Calculated properties

Ce2LiNa3O6 in C2/m, monoclinic by DFT (r2SCAN) -> average electron effective mass 22.00 m0
AuS4TaTl2 in Fddd, orthorhombic by r2SCAN+rVV10 -> V/N 26.3 Å^3/atom
BC2CsF8 in P21/m, monoclinic by DFT (r2SCAN) -> ⟨V_Bader⟩(Cs) 36.0 Å^3, ⟨V_Bader⟩(B) 1.6 Å^3, ⟨V_Bader⟩(C) 5.2 Å^3, ⟨V_Bader⟩(F) 15.8 Å^3
AuCOCl in Cmcm by r2SCAN+rVV10 -> ΔEf -0.53 eV/atom